## InSbSe3 (Pnma)
PET-OMAD-S (machine-learned potential) results
volume: 26.4 Å³/atom

## (110)-oriented LaSc2Al3 surface (No. 123), 12.2 Å film
HSE12s+SOC results
remark: doubtful: it includes the strain energy of another functional's geometry
surface energy: 1.14 J/m2

## Ba2SeTe (P4/mmm), (110) surface, 6.8 Å film
HISS+SOC results
electron affinity: 2.07 eV

## CaPb4S5 (I4/m), neutral Pb interstitial, 30-atom cell, from the pure elements
AM05 results
remark: doubtful: it includes the strain energy of another functional's geometry
formation energy: 2.69 eV

## ScRhGe (No. 189)
r2SCAN results
density of states within about 0.4 eV of the Fermi level: 0.398 states/eV per atom

## NiCo2Pt (P3m1)
PBEsol results
net magnetic moment: 1.09 μB/atom

## Au2Ag (I41/amd), neutral Au vacancy (next to 6 Ag and 6 Au), 24-atom cell
r2SCAN results
mean outward shift of the defect site's first shell of neighbours: -0.031 Å
largest shift of a host atom: 0.068 Å

## Bi2Sb4S2Te7 (No. 156), neutral point defect V_S (3-fold site), 45-atom cell, from the pure elements
LDA results
remark: doubtful: it includes the strain energy of another functional's geometry
formation energy: 1.84 eV

## Y2Sc8AlGaN12 (No. 8)
r2SCAN results
remark: doubtful
mean electron effective mass: 0.30 m_e

## (110)-oriented CaPtAl4 surface (No. 63), 12.1 Å film
HSE06 results
density of states within about 0.2 eV of the Fermi level: 0.275 states/eV per atom

## LaAu4ZnAl2 (No. 166), point defect Cu_Zn, 1 in 4
r2SCAN+D3(BJ) results
substitution energy: 0.16 eV

## In2Ga3P4Sb (No. 1), neutral point defect V_In (site 1 of 2), 30-atom cell
HSE06 results
remark: doubtful
net spin moment of the cell: 1 μB